Computed values

Crystal  Case  Method  Remark  Result
gaseous GePhCl3  name: trichloro(phenyl)germane  G0W0@ωB97X-D3(BJ)//ωB97X-D3(BJ)  -  ionisation energy of occupied level 13, counted from the highest, degenerate levels grouped 16.0 eV; ionisation energy of occupied level 14, counted from the highest, degenerate levels grouped 17.3 eV; ionisation energy of occupied level 15, counted from the highest, degenerate levels grouped 18.3 eV
gaseous Sc(NH2)(NEtMe)2  name: amidobis(ethylmethylamido)scandium  G0W0@ωB97X-D3(BJ)//ωB97X-D3(BJ)  not checked against measurements  ionisation energy of occupied level 13, counted from the highest, degenerate levels grouped 14.3 eV; ionisation energy of occupied level 14, counted from the highest, degenerate levels grouped 14.7 eV; ionisation energy of occupied level 15, counted from the highest, degenerate levels grouped 15.1 eV; ionisation energy of occupied level 16, counted from the highest, degenerate levels grouped 15.4 eV; ionisation energy of occupied level 17, counted from the highest, degenerate levels grouped 15.8 eV; ionisation energy of occupied level 18, counted from the highest, degenerate levels grouped 19.0 eV
gaseous NbF2Cl2  name: dichlorodifluoroniobium  G0W0@ωB97X-D3(BJ)//ωB97X-D3(BJ)  not checked against measurements  ionisation energy of occupied level 13, counted from the highest, degenerate levels grouped 24.9 eV; ionisation energy of occupied level 14, counted from the highest, degenerate levels grouped 35.9 eV; ionisation energy of occupied level 15, counted from the highest, degenerate levels grouped 36.7 eV
gaseous RuHCl2  name: dichlorohydridoruthenium  G0W0@ωB97X-D3(BJ)//ωB97X-D3(BJ)  not checked against measurements  ionisation energy of occupied level 13, counted from the highest, degenerate levels grouped 24.7 eV; ionisation energy of occupied level 14, counted from the highest, degenerate levels grouped 25.2 eV
gaseous CuCp(NMe3)  name: (cyclopentadienyl)(trimethylamine)copper  G0W0@ωB97X-D3(BJ)//ωB97X-D3(BJ)  not checked against measurements  ionisation energy of occupied level 13, counted from the highest, degenerate levels grouped 16.8 eV; ionisation energy of occupied level 14, counted from the highest, degenerate levels grouped 16.9 eV; ionisation energy of occupied level 15, counted from the highest, degenerate levels grouped 17.2 eV; ionisation energy of occupied level 16, counted from the highest, degenerate levels grouped 20.7 eV; ionisation energy of occupied level 17, counted from the highest, degenerate levels grouped 21.3 eV; ionisation energy of occupied level 18, counted from the highest, degenerate levels grouped 23.8 eV
gaseous Ru(EtCp)(dmpd)  name: (2,4-dimethylpentadienyl)(ethylcyclopentadienyl)ruthenium (DER)  G0W0@ωB97X-D3(BJ)//ωB97X-D3(BJ)  not checked against measurements  ionisation energy of occupied level 13, counted from the highest, degenerate levels grouped 13.1 eV; ionisation energy of occupied level 14, counted from the highest, degenerate levels grouped 13.2 eV; ionisation energy of occupied level 15, counted from the highest, degenerate levels grouped 13.5 eV; ionisation energy of occupied level 16, counted from the highest, degenerate levels grouped 13.9 eV; ionisation energy of occupied level 17, counted from the highest, degenerate levels grouped 14.5 eV; ionisation energy of occupied level 18, counted from the highest, degenerate levels grouped 15.0 eV
gaseous TiCl2(OMe)2  name: dichlorodimethoxotitanium  G0W0@ωB97X-D3(BJ)//ωB97X-D3(BJ)  not checked against measurements  ionisation energy of occupied level 13, counted from the highest, degenerate levels grouped 31.0 eV
gaseous WSCl4  name: tetrachlorosulfidotungsten  G0W0@ωB97X-D3(BJ)//ωB97X-D3(BJ)  not checked against measurements  ionisation energy of occupied level 13, counted from the highest, degenerate levels grouped 25.7 eV